Q: What does GGA-PBEsol give for Ta₂W₄Mo (R-3m) (+1.2% uniaxial strain parallel to [0001])?
A: The near-Fermi-level density of states (DOS, window half-width ≈ 0.2 eV) is 0.386 states/eV per atom, the energy difference ΔE with respect to the unstrained lattice is 2.036 meV per atom and the uniaxial stress (+ tensile, − compressive) is 3.232 GPa.

Task: estimate the r²SCAN result for La₂CuIrAs₂O₂ (P-4m2) ((001)-plane biaxial strain: -1.5%).
Answer: calculated bandgap energy 0.00 eV

Q: What does r²SCAN give for HgMg₂S₂Te (P3m1) (+1% uniaxial strain parallel to [0001])?
A: The energy difference ΔE with respect to the unstrained lattice is 0.531 meV per atom and the uniaxial stress (+ tensile, − compressive) is 0.634 GPa.

Q: What does r²SCAN+D3(BJ) give for V₄SSe₆Te (Cm)?
A: The density ρ is 5.592 g/cm3, the mean nearest-neighbor separation is 2.470 Å, the lattice parameter along the a axis is 26.35 Å, the lattice parameter b is 3.339 Å, the c is 5.786 Å and the conventional unit cell angle β is 102.4 deg.

Q: What does GGA-PBEsol give for Ca₂LaYMg₄Si₄ (C2/m)?
A: The bulk elastic modulus is 58 GPa.

Q: What does r²SCAN give for HfTi₂Se₆ (C2/m) ((001)-plane biaxial strain: -0.8%)?
A: The lattice parameter along the a axis is 12.53 Å, the lattice parameter b is 4.851 Å, the c is 8.323 Å, the density ρ is 5.722 g/cm3, the mean nearest-neighbor separation is 2.540 Å and the minimum first-shell distance around Ti is 2.524 Å.

Task: estimate the HSE06 result for La₃LuSc₂O₉ (P3m1) ((0001)-plane biaxial strain: -2%).
Answer: calculated bandgap energy 4.55 eV

Task: estimate the GGA-PBEsol result for MgLaAgSi₂ (I-4m2).
Answer: near-Fermi-level density of states (DOS, window half-width ≈ 0.2 eV) 0.475 states/eV per atom

Task: estimate the HSE06 result for In₃AlGaPAs₄ (C2) ((100)-plane biaxial strain: -3%) (remark: doubtful: the cell may not be fully relaxed).
Answer: calculated bandgap energy 1.26 eV

Task: estimate the r²SCAN+rVV10 result for Ti₄CoZn₃ (P4/mmm).
Answer: formation energy from the elements -0.23 eV/atom

Q: What does r²SCAN give for Mn₄Pt₂CuAu (C222)?
A: The cell volume per atom is 14.6 Å³/atom.

Task: estimate the r²SCAN result for La₂Sc₂HfZrPt₄ (C222).
Answer: longest Pt bond length in the first coordination shell 2.706 Å